Simulation summary

We ran HSE on substitutional defect Cr_W in an unsupported 2H-WSe2 sheet one monolayer thick (remark: such sites, shapes and spins missed their lab check) and found that its net spin magnetic moment (q = -2) is 2 Bohr magnetons, its nearest-neighbor distance of the Cr atom (to Se) in the -2 charge state is 2.46 angstrom and its q_Bader(Cr), charge state -2 is 1.14 e.
We ran HSE06 on r²SCAN geometries on an O atom (bonded to 1 Ga and 3 Zn at 1.93 to 2.02 Å) in a-GaZnO (Ga:Zn = 1:2) (quenched sample no. 1, free of defects) (remark: such values missed their lab check; a learned potential made the glass) and found that its ¹⁷O NMR quadrupolar coupling parameter C_Q is 1.49 MHz.